We ran RPBE on PtAl2 (Fm-3m) (fluorite-type structure, under a constant hydrostatic pressure of 4 GPa, in tension along [111], other stresses relaxed, stress and strain counted from the hydrostatic state) (remark: past the first instability in r2SCAN) and found that its true tensile stress (at 15% tensile strain) is 12.5 GPa, its true tensile stress (at 17.5% tensile strain) is 13.6 GPa, its true tensile stress (at 20% tensile strain) is 14.4 GPa, its true tensile stress (at 22.5% tensile strain) is 15.5 GPa, its true tensile stress (at 25% tensile strain) is 16.6 GPa and its true tensile stress (at 27.5% tensile strain) is 17.5 GPa.

When an O atom (bonded to 1 In and 2 Ga at 1.83 to 2.24 Å) in a-InGaZnO (In:Ga:Zn = 3:2:1) (defect-free, melt-quenched sample 8) is calculated with HSE06 on r2SCAN geometries (remark: such values missed their lab check; a learned potential made the glass), the quadrupole coupling C_Q of ¹⁷O is 5.01 MHz.

We ran ωB97M-V/SMD//B3LYP-D4 on the second transition state in the aqueous cleavage of the Si-Si bond of Si(SiH3)F2-SiH3 (a cluster model of silicon) by HF2⁻ (6 further explicit waters, etchant at 1 mol/L, associative path; at this point: Si-F forms and H transfer) and found that its Si-Si Wiberg bond order (bond to the leaving group) is 0.88, its intrinsic atomic orbital charge on the central Si is 1.27 e, its intrinsic atomic orbital charge on the leaving Si is 0.28 e and its Si-F Wiberg bond order (forming bond) is 0.16.

When an ordered monolayer of the phosphonic acid C6H7O3P (R-PO(OH)2 → RPO3H* + ½ H2, R = phenyl) on unmodified platinum (111) (coverage 5 molecules nm⁻², 2 per surface cell) is calculated with rev-vdW-DF2 (remark: not checked against measurements; includes a rearrangement of the surface), the reaction energy per molecule (from the uncoated surface and the gas, negative if favourable) is -1.15 eV and the reaction energy per area (from the uncoated surface and the gas, negative if favourable) is -5.7 eV/nm².

When a-In-Ga-Zn-O (In:Ga:Zn = 1:1:4) containing an H_i defect (156-atom supercell, sample 5, E$_F$ at the CBM, referenced to ½H$_2$) is calculated with r2SCAN (remark: a learned potential made the glass; the activation energy is too high, to judge by measurements), the lowest formation energy plus long-range migration barrier (charge +1) is 0.10 eV.

When the reaction Ru(acac)3* + O* → Ru(CH3C(O)CHC(CH2)O)(acac)2* + OH* on Ru(10-15) precovered with 5.9 O per nm² (1.69 nm² cell, acac: acetylacetonate) is calculated with harmonic transition-state theory on rev-vdW-DF2 (remark: this method missed its lab check on clean surfaces' barriers; the layer rearranges into a higher form than its reference, and a lower one may exist; the search may have missed a lower arrangement of the layer; may be too fast, as any rise to the separated fragments isn't counted), the log10 of the forward rate constant in s⁻¹ (200 °C, per site at unit coverages) is 2.7, the log10 of the forward rate constant in s⁻¹ (300 °C, per site at unit coverages) is 4.4 and the log10 of the forward rate constant in s⁻¹ (400 °C, per site at unit coverages) is 5.7.

When a Ga atom (bonded to 4 O; to 5 O without the defect; 3.88 Å from the defect) at an O vacancy (charge 0; the missing O was bonded to 1 In and 2 Ga; nearest metals Ga at 1.3 Å, Ga at 1.4 Å, In at 2.6 Å, Ga at 3.3 Å and In at 3.7 Å) in indium gallium oxide (amorphous, 1 In per 5 Ga) is calculated with LAK on r2SCAN geometries (remark: such values missed their lab check; a learned potential made the glass; the sign means little, as η is near 1), the quadrupole coupling C_Q of ⁷¹Ga is -14.9 MHz.

When a Pca2_1 Hf$_{0.5}$Zr$_{0.5}$O$_2$ (001) slab in vacuum (6 cation layers) (polarization along c, alternating Hf and Zr planes, biaxially strained by -3%, passivated with 1 OH⁻ (positive face) and 1 H⁺ (negative face) per 25 Å² cell) is calculated with one-shot HSE06 on r2SCAN+rVV10 orbitals and geometries (remark: not checked against measurements; rough, as the bare film leaves this phase), the energy change from the bare film (per pair of charges put on the faces, taking up H2O, negative if favorable) is 0.211 eV.

When a Nb atom occupying a Ga lattice site in CuAu-type InGaAs$_2$ (ordered alloy, ground-state structure in each charge state) is calculated with HSE06 (remark: not checked against measurements), the lowest principal value of the elastic dipole (positive if it expands the crystal) (charge +1, Fermi level at the valence band top) is 0.4 eV, the middle principal value of the elastic dipole (positive if it expands the crystal) (charge +1, Fermi level at the valence band top) is 4.5 eV and the highest principal value of the elastic dipole (positive if it expands the crystal) (charge +1, Fermi level at the valence band top) is 4.5 eV.

When a defect pair of a S atom occupying an O lattice site and a S atom occupying an O lattice site in m-hafnium dioxide (charge +1, spin 1/2, on the O site with 3 Hf at a mean 2.08 Å and the O site with 3 Hf at a mean 2.08 Å, about C1 symmetry, nucleus: S with 4 Hf at 2.40 to 3.08 Å and 1 S at 2.54 Å, part of the defect, 2.54 Å from the atom with the most spin) is calculated with HSE06 (remark: this charge is never the stable one), the quadrupole coupling eQVzz/h of ³³S is -18.2 MHz, the field-gradient asymmetry η is 0.41, the net spin on the atom (in its Voronoi cell) is 0.290 electrons, the net s spin on the atom (in its PAW sphere) is 0.020 electrons, the net p spin on the atom (in its PAW sphere) is 0.173 electrons and the net d spin on the atom (in its PAW sphere) is 0.011 electrons.

When the gas-phase dissociative ionization e⁻ + Ir(dmae) → Ir⁺ + dmae + 2 e⁻ (dmae: 2-dimethylaminoethoxo) is calculated with CCSD(T)//ωB97X-D3(BJ) (remark: not checked against measurements; a large triples correction; a ground state's spin is unsure), the thermochemical threshold energy at 0 K is 12.33 eV.

We ran harmonic transition-state theory on optB88-vdW//rev-vdW-DF2 on acetylacetonate loss Ir(acac)(CO)$_2$* → Ir(CO)$_2$* + acac* over Ir(111) carrying a preadsorbed B layer of 23.0 per nm² (1.61 nm² cell, acac: acetylacetonate) (remark: the same calculation in rev-vdW-DF2 missed its lab check on clean surfaces' barriers; the layer has a lower arrangement that the search missed; the search may have missed a lower arrangement of the layer; DFT didn't follow the whole path; may be too fast, as any rise to the separated fragments isn't counted) and found that its log10 of the forward rate constant in s⁻¹ (200 °C) is 7.0, its log10 of the forward rate constant in s⁻¹ (300 °C) is 8.2, its log10 of the forward rate constant in s⁻¹ (400 °C) is 9.1 and its log10 of the reaction probability per collision from the gas (300 °C) is 0.0.